Simulation summary

Task: estimate the r2SCAN result for Ge on Al's site next to Li on Al's site in wurtzite AlN (P63mc) (in its lowest form at each charge) (remark: not checked against measurements).
Answer: relaxation volume in charge state 0 3.4 Å^3, rate of change of formation energy with (001) in-plane biaxial tensile strain at charge 0 -113 meV/%, dE_f/dε for uniaxial stress ∥ [100] (ε > 0 in tension, q = 0, min. over orientations) -42 meV/% and maximum ∂E_form/∂ε over orientations, uniaxial tension along [100] with lateral relaxation, charge state 0 -39 meV/%